Simulation summary

Crystal  Space group  Case  Theory  Remark  Result
monoclinic ZrO2  P21/c  N_O center, on the O site with 3 Zr neighbours at a mean 2.09 Å, net spin 1 μB at charge +4 and 0 μB at charge +3, in a metastable form at charge +4  hybrid DFT (HSE06)  it has rearranged away from the named sites; one charge is never the lowest (negative U); the spin is unsure; such values missed their lab check  photoluminescence linewidth at 0 K for recombination of a conduction-band electron with the defect in charge state +4 0.60 eV
α-quartz SiO2  -  Ge_Si–B_Si center, net spin 1 μB at charge -2 and 0 μB at charge -3, in a metastable form at charge -2  HISS  it has rearranged away from the named sites; one charge is never the lowest (negative U); the pair isn't bound at some charges; an unsure charge correction; such values missed their lab check  photoluminescence linewidth at 0 K for recombination of a conduction-band electron with the defect in charge state -2 0.71 eV; luminescence band width at 0 K for capture of a hole by the defect with charge -3 0.66 eV
β-Ga2O3  -  Cd_Ga center, on the Ga site with 6 O neighbours at a mean 2.00 Å, net spin 2 μB at charge +1 and 1 μB at charge 0  HISS  such values missed their lab check  photoluminescence linewidth at 0 K for recombination of a conduction-band electron with the defect in charge state +1 0.57 eV
3C-SiC  -  Mg_Si center, net spin 3 μB at charge +1 and 2 μB at charge 0  DD-r²SCAN  such values missed their lab check  photoluminescence linewidth at 0 K for recombination of a conduction-band electron with the defect in charge state +1 0.40 eV